| formula | space group | case | functional | remark | density of states within about 0.2 eV of the Fermi level [states/eV per atom] |
|---|---|---|---|---|---|
| Zr2Ta2Rh | I4/mmm | - | BEEF-vdW | - | 1.004 |
| NbGa | I41/amd | - | r2SCAN+SOC | - | 0.261 |
| Ti5V7 | P-3m1 | (10-10) surface plane, 12.9 Å thick film | HSE12s | - | 1.143 |
| SrAu2Sn2 | P4/nmm | (100) surface plane, 7.0 Å thick film | PBEsol | doubtful | 0.516 |
| In2AlF6 | C2/m | (010) surface plane, 3.6 Å thick film | LDA | - | 0.072 |
| TiNbWAl | P4mm | (110) surface plane, 9.2 Å thick film | rev-vdW-DF2 | - | 0.859 |
| LiLaGe2 | Pnma | (001) surface, 21.5 Å film | LDA | - | 0.302 |
| Ba3Pt7Ga2 | C2/m | (100) surface plane, 13.8 Å thick film | SOGGA | - | 0.444 |